Simulation summary

Task: estimate the r²SCAN result for crystalline Si3Ge (P-4m2) with 1.9×10²⁰ cm⁻³ of C impurities at 1.56% Ge-site occupancy (chemically ordered alloy, periodic neutral impurities, r2SCAN lattice of the undoped host, spin-orbit coupling neglected) (remark: not checked against measurements).
Answer: energy of the electron valley a fraction 0.33 from Γ toward Z, referenced to the CBM, undoped host 0.189 eV and change on doping in the energy of the conduction valley at 0.33 of the way from Γ to Z relative to the band edge -0.006 eV

Q: What does r²SCAN give for crystalline Si3Ge (P-4m2) with 3.8×10²⁰ cm⁻³ of Te impurities at 1.04% Si-site occupancy (ordered alloy, neutral dopant supercell, mm2 site bonded to 2 Si and 2 Ge, cell not relaxed after doping (undoped r2SCAN lattice), no spin-orbit) (remark: not checked against measurements; another form is close in energy, and other methods may prefer it)?
A: The energy of the electron valley a fraction 0.33 from Γ toward Z, referenced to the CBM, undoped host is 0.189 eV and the change on doping in the energy of the conduction valley at 0.33 of the way from Γ to Z relative to the band edge is -0.048 eV.

Q: What does r²SCAN give for Si3Ge (P-4m2) with Be on 6.25% of the Ge sites (7.5×10²⁰ cm⁻³) (ordered alloy, periodic array of neutral dopants, at the undoped r2SCAN lattice, no spin-orbit coupling) (remark: not checked against measurements)?
A: The energy of the electron valley a fraction 0.33 from Γ toward Z, referenced to the CBM, undoped host is 0.189 eV and the change on doping in the energy of the conduction valley at 0.33 of the way from Γ to Z relative to the band edge is -0.025 eV.

Task: estimate the HSE06 on r2SCAN geometries result for Si3Ge (P-4m2) with Zn on 6.25% of the Ge sites (7.5×10²⁰ cm⁻³) (ordered alloy, periodic array of neutral dopants, at the undoped r2SCAN lattice, no spin-orbit coupling) (remark: not checked against measurements).
Answer: energy of the electron valley a fraction 0.33 from Γ toward Z, referenced to the CBM, undoped host 0.179 eV and change on doping in the energy of the conduction valley at 0.33 of the way from Γ to Z relative to the band edge -0.020 eV